Computed values

DFT (r2SCAN) predicts that the interstitial-substitutional O-P pair (P on the Cu site) in Cu in Fm-3m (supercell of 108 sites, d_pair = 1.64 Å, no host neighbors in common, CN(O–Cu) = 4) has a displacement of P off the lattice site of 0.65 Å.